Calculated properties

| Formula | System | Method | Remark | C_Q (e²qQ/h) of ⁶⁷Zn [MHz] |
|---|---|---|---|---|
| InGaZnO<sub>4</sub> (amorphous, low density, 5.53 g/cm³) | Zn atom (bonded to 5 O; 3.92 Å from the defect) at an O vacancy (charge 0; the missing O was bonded to 1 In, 2 Ga and 1 Zn; nearest metals Zn at 1.5 Å, Ga at 1.7 Å, Ga at 2.3 Å, In at 2.4 Å and Ga at 3.7 Å) | HSE06 on r2SCAN geometries | such values missed their lab check; a learned potential made the glass | 31.2 |